Computed values

crystal & theory & minimum adsorbate–surface Ir–Si distance [Å] & shortest bond from adsorbate Ir to surface Ir [Å] & minimum adsorbate–surface C–Si distance [Å] & longest intra-adsorbate Ir-C bond length [Å] & d$_{max}$(C-C) within the adsorbate [Å] \\
\hline
Ir(cyclo[CCHCHCHCH]) adsorbed on Si-terminated IrSi(011) (axes b < a < c) & rev-vdW-DF2 & 2.35 & 2.79 & 1.96 & 2.37 & 1.45 \\